First-principles data

At the r2SCAN level, an O atom (bonded to 3 In and 1 Zn; 2.79 Å from the defect) at interstitial H (charge -1; as H on metal; nearest metals In at 2.1 Å, In at 2.1 Å, Zn at 2.7 Å, Ga at 2.7 Å and In at 2.7 Å) in amorphous-phase InGaZnO4 (remark: not checked against measurements; a learned potential made the glass; usually not the lowest form at this charge; without the cell's charged background, about 0.2 eV higher per unit of positive charge; with the core hole its sign may differ) shows an O 1s binding energy shift in the initial-state approximation, relative to the O mean in the pristine film of 0.17 eV and a change in the atom's initial-state O 1s binding energy on introducing the defect of -0.16 eV.